Calculated properties

When SrPdPt (space group #74) (1:1 superlattice) is calculated with r²SCAN, the Pd–neighbour distance averaged over the 6 closest atoms is 2.779 angstrom.